TiTaAl4 [Cmcm], (010) surface, 6.1 Å film by WC (remark: doubtful: it includes the strain energy of another functional's geometry) => γ_surf 2.0 J m-2
AgLuFr2Br6 [No. 139] by DD-r2SCANH => calculated largest energy gap near the Fermi level 5.768 eV, calculated energy gap between occupied and unoccupied states 5.768 eV
PdLaSb2, (100)-oriented film, about 9 Å thick, with Sn for the outermost Sb by optPBE-vdW => E_vac − EF 3.8 eV
Zr3Ir2NiZnAl2 [Amm2], (010) surface, 6.1 Å film by HSE06 => calculated electronic band gap 0.0 eV
dinickel boride [No. 140], Ta on the Ni site, 1 in 16 by HSE06 => density of electronic states g(E) within roughly 0.4 eV on either side of the Fermi level 0.280 states/eV per atom
SnPb4S4Se [No. 12], neutral Sn interstitial, 30-atom cell, from the pure elements by PBEsol => energy of formation 2.5 eV
Cu2CaS2 [No. 164], (11-20) surface plane, 11.5 Å film by MACE-MPA-0 (machine-learned potential) => γ_surf 0.5 J m-2
SnInNi6 [No. 123], neutral vacant Ni site (next to 4 In and 8 Ni), 32-atom cell by PBEsol => average nearest-neighbor outward relaxation at the defect site -0.004 angstrom, greatest distance moved by any host atom 0.118 angstrom
AlMnSi [No. 129] by r2SCAN => lattice parameter a 3.781 angstrom, lattice constant c 5.846 angstrom
Sc4Sr3O9 [No. 146], K on the Sr site (site 3 of 3), 1 in 6 by r2SCAN => energy of substitution 4.5 eV
W2Ba3O9 [No. 167], Ga on the W site, 1 in 4 by r2SCAN+rVV10 => calculated largest energy gap near the Fermi level 2.625 eV, calculated energy gap between occupied and unoccupied states 0.932 eV
HfTiIr2Co2Zn2 [P-4m2], neutral Zn vacancy (site 1 of 2), 32-atom cell, from the pure elements by HSE06 (remark: doubtful: it includes the strain energy of another functional's geometry) => energy of formation 3.4 eV
ordered Mg0.25Cd0.75TaCu4 [No. 215] by PET-OMAD-S (machine-learned potential) => K0 146 GPa
Cu2USi2 [No. 139], (100) surface plane, 5.8 Å film by LDA (remark: doubtful: the result may have an error that comes from the set-up or the analysis) => maximum atom-resolved spin moment 2.159 Bohr magnetons
PdGeSe4 [No. 10] by r2SCAN+D3(BJ) => E_f -0.3 eV/atom
InPd2SrSi [No. 129], (100) surface plane, 4.3 Å film by r2SCAN => γ_surf 0.9 J m-2
tetragonal SiS2 [I-42d] by r2SCAN => c44 36.68 GPa, Voigt-Reuss-Hill Poisson ratio ν_VRH 0.207, vL (polycrystal) 5.108 km/s, transverse acoustic velocity vT in polycrystalline form 3.106 km/s, Debye temperature derived from elastic moduli 363.0 K
AsP3 [Pm], sheet, 4 layers by PET-MAD-S 1.6+D3(BJ) (machine-learned potential) => cleaving energy 0.4 J m-2
Mo2V [No. 12], (001) surface plane, 13.1 Å film by PBEsol => E_vac − EF 4.6 eV
HfSiSe4 [I41/a] by HSE06 => volume 22 Å³/atom
SnPd2 [No. 189], neutral vacant Pd site (13-fold site), 27-atom cell, Sn-rich by r2SCAN => energy of formation 0.4 eV
Rh9Sc2La [No. 12], (100) surface plane, 8.4 Å film by vdW-DF3-opt2 => calculated electronic band gap 0.0 eV
BiTlRbCs [No. 44], (010) surface plane, 12.5 Å film by HISS => IP 2.1 eV
B20 AlPd by optB88-vdW => density of electronic states g(E) within roughly 0.4 eV on either side of the Fermi level 0.272 states/eV per atom
BiSn2Ga [No. 122], (110) surface plane, 6.8 Å film by PBEsol => γ_surf 0.5 J m-2
Cd3Zn4O7 [Cm] by PBEsol0 => calculated largest energy gap near the Fermi level 2.162 eV, calculated energy gap between occupied and unoccupied states 2.162 eV
Mn3SiGe [No. 166] by PBEsol+DMFT => calculated electronic band gap 0.0 eV
half-Heusler BiCoZr by HISS => calculated electronic band gap 1.3 eV
Ge2Si5C [P3m1], neutral Ge-on-Si antisite (site 2 of 5), 32-atom cell, from the pure elements by r2SCAN => energy of formation 0.1 eV
ordered Si0.5Sn0.5 [No. 1], As on the Sn site (next to 2 Si and 2 Sn), 1 in 16 by PBEsol => energy of substitution 0.0 eV
B5P2AsBiSb [No. 1] by PBEsol => volume 15 Å³/atom
SnMn2Mg3Br18 [No. 2] by PBEsol (remark: doubtful: it relaxed to a cell whose proportions differ from the given one's by over 8%) => hole eff. mass (directional harmonic avg.) 0.613 mₑ, maximum atom-resolved spin moment 2.841 Bohr magnetons, excess enthalpy over a mechanical mixture of R-3 MgSnBr6 and R-3 MgMnBr6 4.518 meV per atom